{"compound": "trigonal MgCdBe4Te6", "space_group": "P3m1, trigonal", "method": "PBEsol", "remark": "without LO-TO splitting", "highest-frequency Γ mode without LO–TO splitting [cm-1]": 496}